Simulation summary

RhRu₂Ni₂ (space group No. 12); DFT (r2SCAN); Vzz(Rh) -1.57 ×10²¹ V/m²; η of the EFG at Rh 0.70
Zn₂ScBa (space group No. 123); DFT (r2SCAN); average Bader volume of Ba 28.7 Å3; average Bader volume of Sc 13.2 Å3; average Bader volume of Zn 28.2 Å3
In₂Pt₅S₆ (space group No. 14); DFT (r2SCAN); C11 115 GPa; C12 46.3 GPa; C13 66.8 GPa; C22 129 GPa; C23 41.3 GPa; C33 86.8 GPa
Co₂Ba₃O₈ (space group No. 166); r²SCAN + spin-orbit coupling; valence-band spin splitting 0.00 meV; valence-band spin-splitting coefficient α 0.00 eV Å; conduction-band spin splitting 0.00 meV; spin-splitting coefficient α for conduction electrons 0.00 eV Å